First-principles data

When Bi1 Sb1 Te3 in R3m is calculated with r²SCAN+D3(BJ), the V/N is 33.8 Å³/atom.

When Ba2 Mn1 N4 in Fmmm is calculated with DFT-r2SCAN (remark: doubtful: two programs disagree under PBEsol), the density of states within about 0.4 eV of the Fermi energy is 0.558 states/eV per atom, the degree of spin polarisation around EF is -98.23 % and the maximum spin magnetic moment on a single atom is 2.714 Bohr magnetons.

When a (100)-oriented surface of platinum monoboride in I4/mmm (3.8 Å thick film) is calculated with HISS+SOC (remark: doubtful: it includes the strain energy of another functional's geometry), the γ_surf is 2.15 J/m^2.

We ran DFT-r2SCAN on a (010)-oriented surface of barytocalcite Ba0.5Ca0.5CO3 (5.2 Å thick film) and found that its EA is 1.68 eV.